First-principles data

* unsupported 8-cation-layer (011) slab cleaved from ferroelectric o-ZrO2 (Pca21), polar c axis, 1 O²⁻ moved from the negative face to the positive face per 1×2 surface supercell of 76 Å²: LDA on r2SCAN+rVV10 geometries (remark: not checked against measurements; rough, as the bare film leaves this phase) energy change relative to the bare film per pair of surface charges added (negative = favorable) 2.342 eV
* unsupported 8-cation-layer (111) slab cleaved from ferroelectric o-Hf0.5Zr0.5O2 (Pca21), polar axis along c, alternating Hf and Zr planes, 4 H2O adsorbed per 45 Å² surface cell on each side: r2SCAN on r2SCAN+rVV10 geometries (remark: the same calculation in r2SCAN+rVV10 missed its lab check; includes the effect of the field from its faces' net charge) adsorption energy per H2O relative to the bare film (negative if favorable) -1.155 eV